Q: What does PBE+D3(BJ) give for LiPNF in R3m?
A: The mean electron effective mass is 0.58 electron masses.

Task: estimate the DFT (PBEsol) result for TiO$_2$ (titanium(IV) oxide) in Fm$\bar{3}$m (at the lattice parameters of HfO$_2$).
Answer: mean electron effective mass 0.85 electron masses
When unstrained TiO2 (anatase, I41/amd) is measured, the electron mass is 1 m_e (single crystal).

Task: estimate the DFT (PBEsol) result for Ge$_2$Bi$_2$SeTe$_4$ in Cm ((001) plane strained biaxially by +1%) (remark: doubtful: the gap is so narrow that the bands may be inverted).
Answer: mean electron effective mass 0.19 electron masses

Task: estimate the DFT (r2SCAN) result for Ti$_2$HfSr$_3$O$_9$ in P4/mmm (P = 2.5 GPa).
Answer: mean electron effective mass 0.66 electron masses

Q: What does DFT (PBE) give for Cd5HgS3Se3 in Cm (+3% biaxial strain in the (001) plane)?
A: The mean electron effective mass is 0.05 electron masses.

Q: What does rev-vdW-DF2 give for Al$_4$PBi$_2$Sb in Pmm2 (remark: doubtful: the gap is so narrow that the bands may be inverted)?
A: The mean electron effective mass is 0.03 electron masses.

Q: What does vdW-DF2 give for HgMg$_3$STe$_3$ in Pmm2 (-1% [100] uniaxial strain)?
A: The mean electron effective mass is 0.16 electron masses.

Task: estimate the DFT (r2SCAN) result for Ti$_2$ZrPb$_3$O$_9$ in P4/mmm.
Answer: mean electron effective mass 0.79 electron masses

Task: estimate the DFT (PBE) result for PbMg$_4$SiO$_8$ in F$\bar{4}$3m ((111) plane strained biaxially by +1%).
Answer: mean electron effective mass 0.26 electron masses

Q: What does DFT (PBEsol) give for Na4O8SSe in F222 (-3.6% uniaxial deformation along [100], cell otherwise fixed)?
A: The mean electron effective mass is 0.66 electron masses.

Q: What does mBJ give for cubic barium zirconium oxide in Pm$\bar{3}$m (+1.5% [001] uniaxial strain)?
A: The mean electron effective mass is 0.61 electron masses.

Q: What does DFT (PBE) give for GeSiO$_4$ in I4$_1$md (at the lattice parameters of SnSiO$_4$)?
A: The mean electron effective mass is 0.19 electron masses.